* Ga<sub>9</sub>InY<sub>2</sub>N<sub>12</sub> (P1): r²SCAN mixing enthalpy with respect to Pm InGa<sub>3</sub>N<sub>4</sub> and Pm YGa<sub>3</sub>N<sub>4</sub> -0.881 meV per atom
* In<sub>3</sub>Ag<sub>2</sub> (P-3m1), (10-10) face, 4.1 Å thick layer: GGA-PBEsol workfunction 4.01 eV
* Bi2Te3 (R-3m): PBE+D3 calculated minimum direct energy gap 0.224 eV [measured: smallest direct gap = 0.18 eV]
* europium iron arsenide (I4/mmm), (101) face, 3.7 Å thick layer: GGA-PBEsol average distance from each atom to its closest neighbor 2.418 Å, distance between the top and bottom atomic planes of the slab 2.949 Å, minimum distance between any two atoms 2.289 Å